HISS gives the Li$_2$ZnSiS$_4$(100) surface (I-4) (8.3 Å thick film) a calculated band gap of 4.54 eV. When bulk Li2ZnSiS4 (orthorhombic) is measured, the band gap is 3.9 eV.
hybrid DFT (HSE06) gives the Cs$_2$SnHgBr$_6$(11-20) surface (R-3) (12.0 Å thick film) a calculated band gap of 1.77 eV.
hybrid DFT (HSE06) gives BeHgS$_2$ (I-42d) a calculated band gap of 2.57 eV.
DFT-PBEsol gives ScAl$_2$Si$_2$ (P-3m1) a cell length a of 4.118 Å and a c lattice constant of 6.167 Å.
hybrid DFT (HSE06) predicts that the (001) surface of ε1-Cu3Ge (Pmmn) (9.0 Å film) (remark: doubtful: it includes the strain energy of another functional's geometry) has a specific surface energy of 0.98 J/m^2.
DFT-PBEsol predicts that the (100) surface plane of TmPd2Si2 (I4/mmm, tetragonal) (6.1 Å film) has a specific surface energy of 1.59 J/m^2.
EAM (force field) predicts that the TiTa$_4$Mo$_5$(110) surface (P4/mmm) (6.8 Å thick film) has a specific surface energy of 2.07 J/m^2.
DFT (r2SCAN) gives the (001) surface of Zr3CoGe2 (Pnma) (10.4 Å film) a specific surface energy of 1.82 J/m^2.